Simulation summary

An In atom (bonded to 6 O; 3.29 Å from the defect) at interstitial H (charge -1; as H on metal; nearest metals Zn at 1.6 Å, Zn at 1.7 Å, Ga at 3.1 Å, In at 3.3 Å and In at 3.3 Å) in amorphous In-Ga-Zn-O (In:Ga:Zn = 3:1:2) was studied in r²SCAN (remark: such values missed their lab check, which had only other elements; a learned potential made the glass; usually not the lowest form at this charge), where its ¹¹⁵In nuclear quadrupole coupling constant (C_Q) equals -204 MHz and its asymmetry parameter η of the electric field gradient tensor equals 0.70.